First-principles data

## interstitial Zn in a bond-switching model of normal-density amorphous SiO₂, cell average, taking the minimum-energy configuration from each cell
HSE06 on r2SCAN geometries results
remark: not checked against measurements; the glass is a bond-switching model
transition level (0/2+) above Ev: 3.24 eV

## clean (001)-oriented monoclinic HfO₂ surface, surface O atom (bonded to 2 Hf, and to Ti of the adsorbate; 0.3 Å above the adsorbate-free surface's top heavy atom; one of 2 alike) beside reacted TiCl4 (split into Cl3Ti (on Hf and O) and Cl (on Hf)), adsorbate coverage of 0.95 per nm²
HSE06 ΔSCF on r2SCAN+rVV10 geometries results
remark: its lab check passed, but had no case like this; the surface is metastable, as it has a lower form; other products may be lower
O 1s core-level binding energy (CLBE, from the surface's pre-adsorption vacuum level, aligned to one measured peak): 536.39 eV
O 1s chemical shift referenced to the substrate's own O 1s line: 0.34 eV

## amorphous TiO₂ surface with an OH density of 4.1 nm⁻², MoCl5 adsorbed on a full inhibitor layer of acetylacetone (enol) (bound by Hacac + OH* → C5H7O2* + H2O; 2.0 per nm²), less one molecule per cell,, surface cell area 1.46 nm²
optB88-vdW//r2SCAN+rVV10 results
remark: not checked against measurements; one patch of a glass that a learned potential made
molecular adsorption energy (negative if bound): -1.25 eV

## HfZrO4 (space group P-1), Au on Hf's site, an ordered alloy
DD-RSH-CAM results
shortest Au–O bond length, q = +1: 1.94 Å
off-centre displacement of the Au atom at charge +1: 0.30 Å
shortest Au–O bond length, q = -1: 1.93 Å
off-centre displacement of the Au atom at charge -1: 0.81 Å
shortest Au–O bond length, q = -2: 2.05 Å
off-centre displacement of the Au atom at charge -2: 0.68 Å

## polar orthorhombic (Pca21) Hf0.5Zr0.5O2 with C on 12.5% of the cation sites, stress-free, one quasi-random Hf14Zr14C4O64 cell, single domain, axis 1 the long one and 3 along the polarization as counted from fluorite
DFT (PBEsol) results
remark: not checked against measurements; functionals disagree widely
d33,f (clamped film, along c): -2.75 pm/V

## ZrN (space group Fm-3m, no. 225), migration of the Al interstitial
HSE06 on r2SCAN geometries results
remark: not checked against measurements; a hybrid on so coarse a k-mesh is unreliable in a metal
3D migration barrier: 2.27 eV

## amorphous Ta2O5 with 4.7 OH per nm², reaction C3H9OSi* + H2O → C3H10OSi + OH* at a full inhibitor layer of (dimethylamino)trimethylsilane (bound by SiMe3(NMe2) + H* → SiC3H9* + C2H7N; 3.9 per nm²), 1.27 nm² cell, gas at 10 Pa
transition-state theory on rev-vdW-DF2//r2SCAN+rVV10 results
remark: r2SCAN+rVV10 missed its lab check on layers' densities and losses; one patch of a glass that a learned potential made; the loss may only thin the layer; the slab has a lower form
log10 of the net turnover frequency in s⁻¹ at 150 °C, neglecting competing reactions: -0.3
log10 of the net turnover frequency in s⁻¹ at 250 °C, neglecting competing reactions: 0.0
log10 of the net turnover frequency in s⁻¹ at 350 °C, neglecting competing reactions: 0.2
log10 of the net turnover frequency in s⁻¹ at 450 °C, neglecting competing reactions: 0.4

## amorphous InGaZnO_x (In/Ga/Zn molar ratio 3/1/1), O vacancy (charge +1; the missing O was bonded to 4 In; nearest metals In at 2.1 Å, In at 2.2 Å, In at 2.6 Å, In at 2.6 Å and In at 3.7 Å)
HSE06 hybrid DFT results
remark: not checked against measurements; a learned potential made the glass; the structure isn't a minimum in HSE06; it may ionize in a larger cell
energy relative to the average of the states with one more and one fewer electron (positive means this form is never stable): 0.66 eV

## NbSi2 (space group P6222), free-standing 0.45 nm diameter [10-10] nanowire, 9 atoms per repeat, as Nb3Si6
RPBE on rescaled r2SCAN geometries results
remark: not checked against measurements; partly reconstructed from the ideal cut
E − E_bulk per atom at 0 K: 1.496 eV/atom
energy relative to bulk, normalised to the nominal surface area (T = 0 K): 1.81 J/m²

## sinoite (Si₂N₂O), vacancy on the N sublattice (VN), charge +2, spin 1/2, about C1 symmetry, nucleus: Si with 1 O at 1.62 Å and 3 N at 1.71 to 1.75 Å, 2.91 Å from the atom with the most spin
PBEsol on HSE06 geometries results
remark: this charge is never the stable one; the isotropic part lacks core polarization
²⁹Si a_iso: -13.2 MHz
²⁹Si anisotropic HFCC A_aniso (A∥ = A_iso + 2A_aniso): -1.29 MHz

## α-cristobalite SiO2(101) with 4.9 single silanols per nm², ordered monolayer of the silanetriol C4H12O3Si (O-H* + R-Si(OH)3 → O-Si(OH)2R* + H2O, R = butyl), 4.9 molecules per nm², 2 per cell
rev-vdW-DF2 results
remark: this kind of calculation missed its lab check; the silanes aren't cross-linked
monolayer thickness d between the uppermost atoms of the uncoated substrate and of the molecules, neglecting H: 6.7 Å

## surface step CHCCHCHCC* + O* → CCCHCHCC* + OH* on the (110) face of molybdenum
r2SCAN+rVV10//rev-vdW-DF2 results
remark: not checked against measurements
reaction energy E_rxn, non-interacting separate adsorbates: 1.17 eV

## single V atom on free-standing graphene with a six-atom vacancy (one ring removed) whose 6 edge atoms are each terminated by one H, where the atom settles on the sheet
r2SCAN+rVV10 results
electrons lost by V according to Bader charge analysis: 0.93 e
site-projected moment of V (Hirshfeld scheme): 3.07 Bohr magnetons
total spin moment M_tot: 3 Bohr magnetons
distance of closest approach between V and C atoms: 2.18 Å

## Ti_4 on clean tetragonal W₂N(001) (β-Mo₂N structure), most stable configuration found, no reaction with the surface
RPBE results
remark: the same calculation in r2SCAN+rVV10 missed its lab check; rests on an intact structure that is metastable against reacting with the surface; the surface is metastable, as it has a lower form
Eb/n relative to isolated adatoms (positive = attractive): 0.48 eV
E_(N−1) + E1 − EN (adsorbed clusters and isolated adatom): 1.31 eV
ΔE per atom relative to bulk metal: -0.03 eV
cohesive energy per atom of the adsorbed cluster, including its bonding to the surface, vs. free atoms (positive = bound): 4.84 eV
dissociation energy into adsorbed 2-atom and 2-atom clusters: 1.48 eV

## bare W(110) surface, reaction Hf(NO3)4 → HfN4O12* (with its ring open) at a full inhibitor layer of bis(dimethylamino)dimethylsilane (bound by SiMe2(NMe2)2 → SiC4H12N* + C2H6N*; 1.3 per nm²), A = 1.48 nm², P = 10 Pa
transition-state theory on r2SCAN+rVV10 results
remark: not checked against measurements; with estimated vibrations
decadic logarithm of the reaction probability per incident molecule at 250 °C: 0.0

## the gas-phase ion-pair formation e⁻ + MoBr2(CO)4 → MoBr2(CO)3⁻ + CO⁺ + e⁻
ωB97M-V//ωB97X-D3(BJ) results
remark: not checked against measurements; far from the other functionals
0 K thermochemical threshold energy: 12.17 eV

## theta-Al₂O₃ (001) slab model (space group C2/m, 6 cation layers, no substrate), indices based on a 11.8 × 2.9 × 5.6 Å unit cell, 2×1 supercell, coverage of 3 HF per 34 Å² on each side
one-shot HSE06 on r2SCAN+rVV10 orbitals and geometries results
remark: not checked against measurements; some molecules are loosely bound and turn easily; sensitive to the arrangement of H; the k-mesh can miss a band edge
electron affinity from the bulk CBM, averaged over both surfaces: 2.79 eV

## gas-phase reaction Si(CH3)3(OCH(CH2N(CH3)2)(CH3)) → CH3N(CH3)CH2CHCH2 + Si(CH3)3(OH)
RPBE//PBE0-D3(BJ) results
remark: the same calculation in ωB97M-V missed its lab check on main-group barriers
ΔH‡ at 298 K for one step: 215.4 kJ/mol

## amorphous AlOF, reaction Al* + 3 F* + 3 SiH4(g) → Al vacancy + AlH3(g) + 3 SiH3F(g) at a top Al atom (originally bonded to 4 F and 2 O), in a rebuilt form of the surface, 1.39 nm² cell
rev-vdW-DF2//r2SCAN+rVV10 results
remark: r2SCAN+rVV10 missed its lab check on which materials etch; one site of one small amorphous model
overall reaction energy per atom removed: 6.48 eV

## perovskite SrHfO₃ supercell of 8 formula units with 2 Sr replaced by Y and another 1 Sr removed, 0 K clamped monodomain response, lowest-energy atomic arrangement found, zero-stress geometry in Pm, axes apc ≤ bpc ≤ cpc
DFT-LDA results
remark: the same calculation in r2SCAN+rVV10 missed its lab check
mean static relative permittivity: 23.5
static relative permittivity along the a axis: 26.0
static dielectric constant along b: 22.8
static dielectric constant along c: 21.6

## MoNF₂ adsorbed on the Mo/N-terminated (001) surface of β-Mo₂N
rev-vdW-DF2 results
remark: this method missed its lab check
formation energy referenced to solid Mo and gas-phase HF, NH₃ and H₂: -2.27 eV

## gas-phase reaction [In(SiH3)3]2 → 2 In(SiH3)3
a collision-limit estimate on ωB97M(2)//PBE0-D3(BJ) results
remark: not checked against measurements; at the collision or kT/h limit
log10(k∞,max/s⁻¹) at 400 °C: 13.1

## O-site N in amorphous In-Zn mixed oxide ([In]:[Zn] = 1:1), charge 0, with N bonded to Zn at 1.92 Å, Zn at 1.97 Å, Zn at 2.10 Å, In at 2.22 Å
r2SCAN meta-GGA results
remark: a learned potential made the glass
Bader partial charge on that nitrogen: -1.18 e

## β-Si₃N₄ (0001) facet functionalized with NH₂ at 6.0/nm² and NH at 6.0/nm², C atom (in CH2O; bonded to 2 H and O, and to N of the surface) of reacted HCHO (turned into CH4NO (with NH2 from the slab, on Si)), adsorbate coverage of 0.67 per nm²
r2SCAN+rVV10 results
remark: other products may be lower
d_C-H: 1.10 Å
d_C-O: 1.42 Å
C(adsorbate)-N(surface) bond distance: 1.43 Å
height z (z = 0 at the top heavy atom of the adsorbate-free surface): 1.2 Å